Calculated properties

When LuScGe2O7 (C2) is calculated with DFT-PBEsol, the D_calc is 5.596 g cm⁻³, the mean nearest-neighbour distance is 1.825 Å, the lattice parameter along the a axis is 6.700 Å, the lattice constant b is 8.804 Å, the lattice parameter c is 4.907 Å and the angle between the a and c axes of the conventional cell is 101.9 °.